Simulation summary

We ran WC on Co₂Hf₂InIr₂Sn (P-4m2) and found that its DOS near EF (about ±0.2 eV) is 0.352 states/eV per atom, its spin polarization P close to the Fermi level is 53.33 % and its maximum atom-resolved spin moment is 1.268 μ_B. We ran PBEsol on AgCu₃V₆ (Amm2) (under biaxial strain of +1% in the (100) plane) and found that its DOS near EF (about ±0.2 eV) is 0.809 states/eV per atom, its strain energy Es is 2.485 meV/atom and its average in-plane normal stress (+ tensile, − compressive) is 3.064 GPa. We ran LDA on Cu₂Te (Cmcm) (under biaxial strain of +2% in the (010) plane, other dimensions fixed) and found that its DOS near EF (about ±0.2 eV) is 0.423 states/eV per atom. We ran SCAN+rVV10 on Ga₄La₃Sn₂ (C2/m) and found that its DOS near EF (about ±0.2 eV) is 0.339 states/eV per atom. When GePd₂Si₃Ti₄ (Amm2) is calculated with WC, the DOS near EF (about ±0.2 eV) is 0.549 states/eV per atom. We ran TPSS on AuIn₂Ti₃ (P4/mmm) and found that its DOS near EF (about ±0.2 eV) is 0.949 states/eV per atom. We ran PBEsol on Al₂BaO₆Sn (P4/mmm) (at 4 gigapascals) and found that its DOS near EF (about ±0.2 eV) is 0.193 states/eV per atom. We ran r2SCAN on MgPRu₂ (Cmcm) and found that its DOS near EF (about ±0.2 eV) is 0.479 states/eV per atom. We ran PBEsol+SOC on NaCl-type SeY and found that its DOS near EF (about ±0.2 eV) is 0.517 states/eV per atom and its average vF is 8.137 10⁵ m/s. When Ba₂IrO₄ (I4/mmm) (under biaxial strain of +1.6% in the (100) plane) is calculated with LDA, the DOS near EF (about ±0.2 eV) is 0.538 states/eV per atom. When Ge₂MoZr₂ (P4/mbm) (under biaxial strain of +3% in the (100) plane) is calculated with WC (remark: doubtful: the k-mesh, or the interpolation on it, may be too coarse), the DOS near EF (about ±0.2 eV) is 0.348 states/eV per atom. We ran HSE06 on Al₂Ru (Fm-3m) (in the PtAl₂ lattice) and found that its DOS near EF (about ±0.2 eV) is 0.351 states/eV per atom and its average vF is 9.370 10⁵ m/s. When Ir5Pt3 (I-4m2) is calculated with optPBE-vdW, the DOS near EF (about ±0.2 eV) is 1.323 states/eV per atom. We ran PBEsol on Ca2MgAg4Zn3 (P-4m2) and found that its DOS near EF (about ±0.2 eV) is 0.428 states/eV per atom. When AgGaNiPd (Pmmm) is calculated with PBEsol+SOC, the DOS near EF (about ±0.2 eV) is 0.287 states/eV per atom. When MnFe3PtNi (Pmm2) (at 5 GPa) is calculated with HSE12, the DOS near EF (about ±0.2 eV) is 0.213 states/eV per atom, the spin polarization P close to the Fermi level is -16.60 % and the maximum atom-resolved spin moment is 3.741 μ_B. We ran LDA on Co₂NNiPt (P4/mmm) (at 10 gigapascals) and found that its DOS near EF (about ±0.2 eV) is 1.297 states/eV per atom, its spin polarization P close to the Fermi level is -40.89 % and its maximum atom-resolved spin moment is 1.308 μ_B. We ran MS2 on AuPd₃ (Cmmm) (at 3 gigapascals) and found that its DOS near EF (about ±0.2 eV) is 1.423 states/eV per atom and its average vF is 2.823 10⁵ m/s. When FeHf₂N (R-3m) is calculated with PBEsol, the DOS near EF (about ±0.2 eV) is 0.415 states/eV per atom, the average vF is 3.571 10⁵ m/s, the spin polarization P close to the Fermi level is -5.70 % and the maximum atom-resolved spin moment is 0.972 μ_B. We ran HSEsol on Co2Ag3Al3 (P4/mmm) and found that its DOS near EF (about ±0.2 eV) is 0.239 states/eV per atom, its spin polarization P close to the Fermi level is -9.35 % and its maximum atom-resolved spin moment is 1.553 μ_B. When Ga₃Ru₂Ti₃ (P-62m) is calculated with SCAN, the DOS near EF (about ±0.2 eV) is 0.648 states/eV per atom. When Pt3Se4Te2 (Cm) (at 4.5 GPa) is calculated with vdW-DF2, the DOS near EF (about ±0.2 eV) is 0.329 states/eV per atom. When Co₂Cu₃Mo (P-6m2) (in the MoRu₃Co₂ lattice) is calculated with vdW-DF-C09, the DOS near EF (about ±0.2 eV) is 1.042 states/eV per atom, the spin polarization P close to the Fermi level is -49.23 % and the maximum atom-resolved spin moment is 1.654 μ_B. When CuLaO₃ (R-3c) (ε_[0001] = -1%, uniaxial) is calculated with revTPSS, the DOS near EF (about ±0.2 eV) is 0.263 states/eV per atom. When Ta5NbSi4 (P4/m) is calculated with optPBE-vdW, the DOS near EF (about ±0.2 eV) is 0.603 states/eV per atom. When Pd₆SbY (P4/mmm) (ε_[001] = +1.2%, uniaxial) is calculated with PBEsol, the DOS near EF (about ±0.2 eV) is 0.363 states/eV per atom, the strain energy Es is 0.957 meV/atom and the applied uniaxial stress (σ > 0 for tension) is 1.601 GPa. When VHg (P21/m) is calculated with HSE06 (remark: doubtful), the DOS near EF (about ±0.2 eV) is 0.471 states/eV per atom. When NbB2 (P6/mmm) (on the lattice of WB2) is calculated with LDA, the DOS near EF (about ±0.2 eV) is 0.339 states/eV per atom and the average vF is 8.606 10⁵ m/s. When LaSi₂Zn₂ (P4/mmm) is calculated with AM05, the DOS near EF (about ±0.2 eV) is 0.343 states/eV per atom. When NbSe₆Sn₂ (C2/m) (at 0.5 gigapascals) is calculated with rev-vdW-DF2, the DOS near EF (about ±0.2 eV) is 0.289 states/eV per atom. When FePt6Ni (P4/mmm) (+2% biaxial strain in the (001) plane) is calculated with r2SCAN, the DOS near EF (about ±0.2 eV) is 1.119 states/eV per atom, the spin polarization P close to the Fermi level is -9.58 % and the maximum atom-resolved spin moment is 0.769 μ_B. We ran r2SCAN on B20 CrGe (P2₁3) and found that its DOS near EF (about ±0.2 eV) is 0.530 states/eV per atom, its spin polarization P close to the Fermi level is -41.87 % and its maximum atom-resolved spin moment is 2.096 μ_B.